Simulation summary

Within r2SCAN, CrCo₃Rh₅ (Imm2, #44) (remark: doubtful: the cells may be in different spin or electronic states, so their differences needn't come from the stated change) is found to have a magnetic moment per atom of 1.00 μB/atom.